Computed values

Formula  Symmetry  Case  Theory  Remark  Result
H/Si(001)-(2×1)  -  band of the wag of BH2 bonded to two Si (mixed with the antisymmetric Si-B stretch of BH2 bonded to two Si; bend of SiH bonded to B and two Si; one mode per cell) at the reacting site after the step BH3(g) + H* → BH2* + H2(g) (at a surface Si atom), 2.4 nm² cell  DFT (PBEsol)  not checked against measurements; the product may have lower forms; rough, from few k-points  sum of the two in-plane components of the infrared intensity per cell 0.4 km/mol
Cl⁻ + SeO⁺ ion-pair channel of gas-phase SeOCl under electron impact  -  -  r2SCAN-D4//ωB97X-D3(BJ)  not checked against measurements  reaction threshold energy from thermochemistry at 0 K 9.01 eV
clean GaP(110)  -  reaction Al(CH3)3(g) → Al(CH3)2* + CH3* (dissociative adsorption; Al(CH3)2 goes to the P atom and CH3 to the Ga atom) at two bonded surface atoms (bare Ga and bare P), 1.25 nm² cell  rev-vdW-DF2//r2SCAN+rVV10  not checked against measurements  E_ads before reaction (negative = bound) -1.14 eV; reaction energy ΔEr with respect to the isolated reactants -1.35 eV
the gas-phase dissociation AlMe2Cl → AlMeCl + CH3  -  -  B2GP-PLYP-D3(BJ)//ωB97X-D3(BJ)  not checked against measurements  bond dissociation energy at 0 K 3.46 eV
Al2Cu  No. 140  (101) facet, outer planes as cut: Al/Cu/Al/Al at depths of 0.0/0.3/0.7/1.9 Å, axes: 6.0 × 6.0 × 4.9 Å  r2SCAN+rVV10//rev-vdW-DF2  not checked against measurements  work function Φ 4.67 eV
AlZr2  No. 140  -  r2SCAN meta-GGA  not checked against measurements  ballistic-limit conductance per cross-sectional area, current crossing the (001) plane 0.639 ×10¹⁵ S/m²; ballistic-limit conductance per cross-sectional area, current crossing the (100) plane 0.497 ×10¹⁵ S/m²; ballistic-limit conductance per cross-sectional area, current crossing the (110) plane 0.501 ×10¹⁵ S/m²; ballistic-limit conductance per cross-sectional area, current crossing the (101) plane 0.650 ×10¹⁵ S/m²; ballistic-limit conductance per cross-sectional area, current crossing the (111) plane 0.622 ×10¹⁵ S/m²; average Sharvin conductance per unit area over all plane orientations 0.584 ×10¹⁵ S/m²
pristine aluminum (111) substrate  -  surface Al atom (bonded to 2 Al, and to 2 O and Cl of the adsorbate; 1.2 Å above the adsorbate-free surface's top heavy atom) beside reacted MoO2Cl2 (split into ClMo (on Al), 2 × O (on Al) and Cl (on Al)), coverage 0.91 per nm²  r2SCAN+rVV10  other products may be lower  internuclear distance of the aluminum-aluminum bond 2.79 Å; distance from surface Al to the bonded O atom of the adsorbate 1.84 Å; distance from surface Al to the bonded Cl atom of the adsorbate 2.18 Å
aqueous reaction Si(NH2)2F-NHSiH3 + F⁻ (Si–N cleavage, SiN_x cluster model)  -  4 further explicit waters, etchant at 1 mol/L, an alternative to the lowest path found, associative path  PBE0-D3(BJ)/SMD//B3LYP-D4  this method missed its lab check; ωB97M-V's Si-N barriers are far below those from measured etch rates  ΔG‡ at 25 °C (maximum rise in G from the reactants or any prior minimum) 83.0 kJ mol⁻¹